DFT results

Li2AuSb (F-43m, no. 216) | LAK | DOS within ~0.2 eV of EF: 0.063 states/eV per atom
In4Ga3AlSb8 (P-4m2, no. 115) | r2SCAN0 | calculated lowest direct bandgap: 1.239 eV | median ħω of optical transitions: 4.493 eV
CoPd (R-3m, no. 166), external pressure of 6 GPa | PBEsol | unit-cell edge length a: 2.615 Å | cell length c: 12.57 Å | crystallographic density Dx: 11.07 g/cm³ | nearest-neighbor distance averaged over all atoms: 2.582 Å | minimum first-shell coordination distance d_min of Pd: 2.582 Å | longest Pd bond length in the first coordination shell: 2.615 Å
1T-TiSe2 (P-3m1, no. 164), uniaxial [1-100] strain of -1.5% | LDA | DOS within ~0.2 eV of EF: 0.335 states/eV per atom | average band velocity magnitude at EF: 3.757 10⁵ m/s
Sb2STe2 (Cm, no. 8) | r2SCAN+D3(BJ) | reciprocal of the direction-averaged inverse hole effective mass: 0.365 m_0
Sr4Zr3O10 (I4/mmm, no. 139), uniaxial [110] strain of -1% | PET-MAD-S 1.6 (machine-learned potential) | average volume per atom: 14.7 Å3/atom
CsLiZrF6 (P312), +1.5% biaxial strain in the (0001) plane | vdW-DF-cx | calculated bandgap: 6.95 eV
NbMoC2 (P-6m2) | HSE06 | calculated bandgap: 0.00 eV
VMn8 (I4/mmm, no. 139) | PBEsol | magnetization M: 0.58 μ_B/atom
VGe2 (P6222, no. 180) | PBEsol+DMFT | maximum dynamically screened moment of a d shell in the paramagnetic state: 0.304 μB | maximum instantaneous local moment of a d shell: 1.909 μB | quasiparticle mass renormalisation: 1.302
TaNb2WC4 (R3m, no. 160) | HSE12s | calculated bandgap: 0.00 eV
ZnAlNO (Pmc21, no. 26) | LAK (remark: doubtful) | reciprocal of the direction-averaged inverse hole effective mass: 1.020 m_0